First-principles data

With GGA-PBE, we obtain for the rutile VO<sub>2</sub> (100) surface (space group No. 136) (4.6 Å film) a density of states within about 0.2 eV of the Fermi level of 0.414 states/eV per atom, a spin polarisation near the Fermi level of 99.54 % and a largest spin moment on one atom of 1.039 μB.
With WC, we obtain for Al<sub>2</sub>AgNi (space group No. 166) a density of states within about 0.2 eV of the Fermi level of 0.374 states/eV per atom, a mean Fermi velocity of 7.254 10⁵ m/s, a shear modulus (Hill average) of 48.39 GPa, a Young's modulus (Hill average) of 129.0 GPa, an elastic constant C11 of 193.8 GPa and an elastic constant C12 of 106.7 GPa.
Calculations on the Cu (111) surface (space group No. 225) (8.4 Å film) with DFT-LDA yield a density of states within about 0.2 eV of the Fermi level of 0.345 states/eV per atom.
Calculations on the (001) surface of FeS (space group Pnma) (11.1 Å film) with optB86b-vdW (remark: doubtful) yield a density of states within about 0.2 eV of the Fermi level of 0.795 states/eV per atom.
Calculations on the (100) surface of Si3C2Ge (space group I-4m2) (4.9 Å film) with GGA-PBE yield a density of states within about 0.2 eV of the Fermi level of 0.309 states/eV per atom.
With r²SCAN, we obtain for Ni<sub>3</sub>Nb (space group No. 59) a density of states within about 0.2 eV of the Fermi level of 0.637 states/eV per atom.
With revPBE, we obtain for a (001) film of RuPt4 (about 14 Å thick ({110} on the underlying cubic axes)) a density of states within about 0.2 eV of the Fermi level of 1.114 states/eV per atom.
Calculations on the Ta<sub>2</sub>CSe (010) surface (space group No. 44) (9.7 Å film) with GGA-PBEsol yield a density of states within about 0.2 eV of the Fermi level of 0.572 states/eV per atom.
Calculations on the AuS (10-10) surface (space group No. 186) (6.6 Å film) with DFT-LDA yield a density of states within about 0.2 eV of the Fermi level of 0.847 states/eV per atom.
With GGA-PBE, we obtain for the fluorite-type NiSi<sub>2</sub> (111) surface (12.4 Å film) a density of states within about 0.2 eV of the Fermi level of 0.308 states/eV per atom.
With GGA-PBE, we obtain for the BiPdHf (110) surface (space group No. 107) (7.2 Å film) a density of states within about 0.2 eV of the Fermi level of 0.973 states/eV per atom.
With GGA-PBE, we obtain for the (11-20) surface of CoPd (space group P-6m2) (7.9 Å film) a density of states within about 0.2 eV of the Fermi level of 1.192 states/eV per atom, a spin polarisation near the Fermi level of -75.66 % and a largest spin moment on one atom of 2.057 μB.
With GGA-PBEsol, we obtain for the C54 TiGe<sub>2</sub> (001) surface (space group No. 70) (10.9 Å film) a density of states within about 0.2 eV of the Fermi level of 0.733 states/eV per atom.
Calculations on the PtCoGe<sub>2</sub> (100) surface (space group No. 31) (7.2 Å film) with revPBE yield a density of states within about 0.2 eV of the Fermi level of 0.752 states/eV per atom.
Calculations on the CrSi2-type NbGe<sub>2</sub> (0001) surface (9.1 Å film) with GGA-PBE yield a density of states within about 0.2 eV of the Fermi level of 0.871 states/eV per atom.
With GGA-PBE, we obtain for the body-centered cubic Mo (001) surface (7.9 Å film) a density of states within about 0.2 eV of the Fermi level of 1.401 states/eV per atom.